Sn2GeSi in I212121; GGA-PBEsol; ΔE_f: 0.08 eV atom⁻¹
La3YO6 in Cm; GGA-PBE; conduction-band effective mass: 1.32 m₀
TiMoCoAl in Pmmm; EAM (force field) (remark: doubtful: it relaxed to a cell whose proportions differ from the given one's by over 8%); lowest zone-centre optic mode frequency (negative when imaginary): 54.48 cm^-1
CsKBrI in P4mm; PET-OMAD-S (machine-learned potential); lowest zone-centre optic mode frequency (negative when imaginary): 28.44 cm^-1
NaNbWO6 in Imma; GGA-PBEsol; ΔE_f: -2.34 eV atom⁻¹
GeSi2O6 in C2, -2.4% uniaxial strain along [001]; rigid-ion Morse (force field); atomic volume: 13.5 Å3/atom
sinoite (Si2N2O), at 5 GPa; GGA-PBEsol; conduction-band effective mass: 0.46 m₀
Ti2Si3C3Sn2 in R3m; rev-vdW-DF2; mass density: 4.873 g cm⁻³; mean NN distance: 2.111 Å; a: 3.151 Å; lattice parameter c: 53.92 Å; average distance from the Ti site to its first coordination shell: 2.647 Å
1T-SnSe2 in P-3m1; PBE+D3(BJ); C33: 30.74 GPa; C44: 10.75 GPa
Ba2ScTaO6 in P4/mmm; GGA-PBE (remark: doubtful); hole effective mass m_h* harmonically averaged over directions: 1.669 m₀
Zn2SeTe in R3m, -3% biaxial strain in the (0001) plane, other dimensions held; PET-MAD-S 1.6 (machine-learned potential); lowest zone-centre optic mode frequency (negative when imaginary): 50.34 cm^-1
InGaAl2Se6 in R3, +2% uniaxial strain along [11-20], other dimensions held; GW (G0W0 from PBEsol) (remark: doubtful: the step to a band edge, which was taken from another method's bands, may not hold here); theoretical energy gap: 0.65 eV